## Si(100)-(2×1), with one H on each dimer atom versus amorphous SiO2 with 4.1 OH per nm², initial uptake of tricarbonyl(trimethylenemethane)ruthenium after the inhibitor butylphosphonic acid (100 Pa; a layer with a one-molecule gap in each cell wherever it stays), precursor at 10 Pa
transition-state theory on optB88-vdW//r2SCAN+rVV10 (no better than guessing on published processes) results
remark: r2SCAN+rVV10 missed its lab check on sticking probabilities; first steps on ideal surfaces, not a film's selectivity; one patch of a glass that a learned potential made; the reference surface relaxed to a lower form; the slab has a lower form; this approach missed its lab check on selectivity; uptake on H-terminated Si is rough; uptake on SiO2 may be too high
log10 of the uptake rate on H-terminated Si normalized to that on SiO2 at 150 °C: -6.7
log10 of the uptake rate on H-terminated Si normalized to that on SiO2 at 250 °C: -5.0
log10 of the uptake rate on H-terminated Si normalized to that on SiO2 at 350 °C: -3.8